With r2SCAN+SOC, we obtain for the neutral Vac_{Pt} defect (next to 6 Cu and 6 Pt) in tetragonal Pt3Cu2 (P4/m, No. 83) (30-atom cell, Pt-rich) (remark: doubtful: it includes the strain energy of another functional's geometry) an energy of formation of 1.34 eV. With DFT-HSE06, we obtain for the neutral O_{i} defect in tetragonal AlZrTaO6 (P4_2nm, No. 102) (36-atom cell, from the pure elements) an energy of formation of 1.66 eV.